Simulation summary

crystal; symmetry; system; functional; remark; result
monoclinic ZrO2; -; Nb-on-Zr substitution complexed with a C-on-O substitution (NbZr–CO), charge 0, spin 1/2, on the O site with 4 Zr at a mean 2.21 Å, about C1 symmetry, nucleus: Nb with 6 O at 1.94 to 2.33 Å and 1 C at 2.01 Å, part of the defect, 2.01 Å from the atom with the most spin; r²SCAN on HSE06 geometries; "not checked against measurements; this charge is never the stable one"; quadrupole coupling eQVzz/h of ⁹³Nb 92.5 MHz
monoclinic HfO2; P21/c; Nb on Hf's site next to Sr on Hf's site, charge -2, spin 1/2, about C1 symmetry, nucleus: Nb with 7 O at 1.93 to 2.32 Å, part of the defect and with the most spin; HSE06; not checked against measurements; "quadrupole coupling eQVzz/h of ⁹³Nb -108 MHz; field-gradient asymmetry η 0.63"